1. α-cristobalite SiO2(101) with 4.9 single silanols per nm², C atom (in C4H11O2Si; bonded to 2 H, C and Si) of the adsorbed product of the step O-Si(nPr)(OMe)2* + H2O → O-Si(nPr)(OH)(OMe)* + MeOH (earlier: Si(nPr)(OMe)3 binds at O-H and loses OMe as MeOH), coverage 0.61 per nm²: r²SCAN+rVV10 (remark: the product may have lower forms) bond length C-H 1.10 Å, bond length C-C 1.54 Å, bond length C-Si 1.85 Å, height above the adsorbate-free surface's top heavy atom 2.3 Å